Calculated properties

Compound & Symmetry & Case & Method & Remark & Result \\
\hline
monoclinic tungsten molybdenum chromium nitride (WMo$_5$Cr$_2$N$_8$) & Cm & - & GGA-PBEsol & - & formation enthalpy -0.58 eV atom⁻¹ \\
trigonal magnesium cadmium zinc oxide (Mg$_2$Cd$_3$Zn$_3$O$_8$) & P3m1 & uniaxially strained by +1.2% along [0001] & GGA-PBEsol & doubtful: the gap is so narrow that the bands may be inverted & directionally averaged hole effective mass (harmonic mean) 0.540 m₀ \\
tetragonal SrPd$_2$Ga$_2$ intermetallic & I4/mmm & - & GGA-PBE & - & average volume per atom 20.8 Å3/atom \\
orthorhombic Cd$_3$HgS$_2$Se$_2$ & Pmm2 & -1.5% (100) biaxial strain & B3LYP & - & calculated lowest direct bandgap 1.576 eV \\